Calculated properties

Crystal & Space group & Case & Theory & Remark & Result \\
\hline
adsorbed aluminum cluster of 6 atoms on single-layer MoSe$_2$ & - & prior to any reaction with the substrate & r2SCAN+rVV10 & this method missed its lab check & energy difference between heaped or upright and flat-lying structures (former minus latter) -0.88 eV \\
hydroxylated α-cristobalite SiO$_2$(101) (single silanols, 4.9 OH/nm²) & - & loss peak (mostly the O-H stretch of weakly hydrogen-bonded OH bonded to Si; the higher in wavenumber of 2 such) in the infrared difference spectrum (after less before, reacting groups only, field normal to the surface, 20 cm-1 line width) of the step O-H* + Hf(OEt)4 → O-Hf(OEt)3* + EtOH, simulation cell of 1.6 nm² & r2SCAN+rVV10 & such values missed their lab check in r2SCAN+rVV10; the product may have lower forms & band position (harmonic approximation) 3773 1/cm \\
cubic yttrium oxide & - & silicon-on-yttrium substitution (Si$_{\mathrm{Y}}$), +2 charge state, C1 symmetry, close to C2 & PBEsol at r2SCAN's lattice & - & average distance between the defect Si atom and 4 neighboring O atoms 1.696 Å \\
alpha-Al2O3 & R-3c & Si on Al's site next to Zr on Al's site, charge +1, spin 1/2, about C1 symmetry, nucleus: Zr with 6 O at 1.99 to 2.19 Å, part of the defect and with the most spin & PBEsol on HSE06 geometries & not checked against measurements; this charge is never the stable one & ⁹¹Zr quadrupole coupling constant C$_Q$ -47.0 MHz \\
cubic boron nitride & - & strontium-on-boron substitution (Sr$_{\mathrm{B}}$) & DD-RSH-CAM & not converged with the cell's size; this method missed its lab check on levels & zero-phonon transition energy for electron capture by the q = 0 defect 4.16 eV; Franck–Condon relaxation energy on electron trapping by the 0 charge state 0.79 eV; mean phonon energy E$_{ph}$ for capture of an electron by the 0 charge state 95 meV; lower-bound estimate of the Huang–Rhys parameter S for electron trapping in charge state 0 8.3; classical energy barrier to non-radiative electron capture by the defect in charge state 0 3.57 eV; luminescence band maximum for radiative capture of an electron by the defect with charge 0 3.37 eV \\
amorphous-phase In$_2$O$_3$ & - & O atom (bonded to 4 In at 2.10 to 2.30 Å), pristine, quenched model 6 & HSE06 on r2SCAN geometries & such values missed their lab check; a learned potential made the glass & nuclear quadrupole coupling constant C_Q of ¹⁷O 2.65 MHz \\
SiCl3F adsorbed on Si-terminated ZrSi2(021) (axes c < a < b) & - & - & RPBE//rev-vdW-DF2 & the same calculation in rev-vdW-DF2 missed its lab check & E$_{ads}$ (negative if bound) 0.21 eV; energy of formation from HF(g), SiH$_4$(g), HCl(g) and H$_2$(g) -3.01 eV \\
amorphous In-Zn mixed oxide with a molar In-to-Zn ratio of 2:1 & - & O atom (bonded to 2 In and 2 Zn; 3.35 Å from the defect) at an O vacancy with one H 3.7 Å away (charge -1; as H on metal; the missing O was bonded to 1 In and 2 Zn; the metals nearest to the vacant site are Zn at 1.7 Å, In at 1.8 Å, Zn at 1.8 Å, Zn at 3.0 Å and In at 3.4 Å) & DFT (r2SCAN) & not checked against measurements; a learned potential made the glass; it may ionize in a larger cell; metals trap two of the electrons, and in HSE06 such forms are almost never as stable as charge +1; without the cell's charged background, about 0.2 eV higher per unit of positive charge; with the core hole its sign may differ & initial-state chemical shift of the O 1s binding energy from its mean in the defect-free film -0.03 eV; change in the atom's initial-state O 1s binding energy on introducing the defect -0.06 eV \\
W adatom on pseudomorphic 2 ML Cu/Rh(111) & - & - & DFT (PBEsol) & the same calculation in r2SCAN+rVV10 missed its lab check on metal adatoms; a lower site may have been missed; the adatom is metastable, as it's lower once it enters or rearranges the surface; it's partly embedded in the top layer; functionals disagree on its spin; the added element's arrangement is assumed & adatom adsorption energy, E$_{ads}$ = E(slab+atom) − E(slab) − E(atom) -4.185 eV \\
Ti(C$_6$H$_6$)$_2$ on Si/Ti-terminated Ti$_5$Si$_3$(0001) & - & - & optB88-vdW//rev-vdW-DF2 & the same calculation in rev-vdW-DF2 missed its lab check & E$_{ads}$ (negative if bound) -2.52 eV; formation energy w.r.t. Ti(s) + CH$_4$(g) + H$_2$(g) 10.00 eV \\
N_O near the SiO$_2$/Si$_3$N$_4$ interface & - & 0.3 Å from interface 2 in a-Si$_3$N$_4$, coordinated by 2 Si & hybrid DFT (HSE06) & one site in one model; shallow levels aren't counted & stable charge state at the a-Si$_3$N$_4$ VBM 1 e; stable defect charge for the Fermi level at the bottom of the conduction band of amorphous Si$_3$N$_4$ -1 e \\
lone Mg ad-atom on Pt(100) & - & - & DFT (PBEsol) & the same calculation in r2SCAN+rVV10 missed its lab check on metal adatoms & adatom adsorption energy, E$_{ads}$ = E(slab+atom) − E(slab) − E(atom) -3.940 eV \\
orthorhombic-phase Hf$_{0.5}$Zr$_{0.5}$O$_2$ layer contacted on both sides by tungsten (001) & - & Zr atom (bonded to 4 O at 1.99 to 2.34 Å and 1 N at 2.11 Å; bonded to the added N; 2.3 Å into the orthorhombic Hf0.5Zr0.5O2 from the electrode's outer plane that the polarization points away from) at N on O's site (1.8 Å into the orthorhombic Hf0.5Zr0.5O2 from the electrode's outer plane that the polarization points away from) in a stack & LAK ΔSCF on r2SCAN geometries & atoms' shifts narrowly missed their lab check; one small model of the interface; without the defect, a final state screened by an electron from the metal, up to 1 eV under the poorly screened one; a final state screened by an electron from the metal, up to 1 eV under the poorly screened one & Zr 3d core-level shift relative to the same atom in the defect-free structure 0.53 eV \\
amorphous MgSiO3 & - & one N2 molecule & transition-state theory on r2SCAN+rVV10 & not checked against measurements; a learned potential made the glass; uncertain by an order of magnitude or more; a real film may be far more permeable; in some cells a lower path may be missing, or the top is approximate, as no saddle converged, or counted from a lower form of the glass, or one of the path's saddles is unconfirmed, so the barrier may be too low & log10 of the permeation coefficient in mol/(m·s·Pa) (low-pressure limit, 25 °C, median of 5 cells) -67.4; log10 of the permeation coefficient in mol/(m·s·Pa) (low-pressure limit, 200 °C, median of 5 cells) -48.3; log10 of the permeation coefficient in mol/(m·s·Pa) (low-pressure limit, 400 °C, median of 5 cells) -38.6; log10 of the permeation coefficient in mol/(m·s·Pa) (low-pressure limit, 900 °C, median of 5 cells) -28.7 \\
monoclinic hafnium oxide & - & barium–fluorine defect pair (Ba$_{\mathrm{Hf}}$–F$_{\mathrm{O}}$), charge 0, spin 1/2, on the O site with 3 Hf at a mean 2.08 Å, about C1 symmetry, nucleus: O with 1 O at 2.04 Å and 4 Hf at 2.13 to 2.76 Å, with the most spin & PBEsol on HSE06 geometries & this charge is never the stable one & isotropic hyperfine interaction with the oxygen-17 nucleus -61.8 MHz; ¹⁷O anisotropic HFCC A$_{aniso}$ (A∥ = A$_{iso}$ + 2A_aniso) -75.2 MHz; C$_Q$(¹⁷O) -6.19 MHz; integrated spin magnetization in the atom's Voronoi volume 0.470 electrons \\
rutile TiO2 & P42/mnm & Cu on Ti's site, net spin 5 μB at charge +2 and 4 μB at charge +1, in a metastable form at charge +1 & DD-r2SCAN & the same atoms are lower as another defect; depends on the cell's size; from an extrapolated curve; such values missed their lab check & reorganization energy in charge state +2, from the optimized geometry of charge state +1 1.04 eV; Huang–Rhys factor S for relaxation in charge state +2 from the geometry of charge state +1 31 \\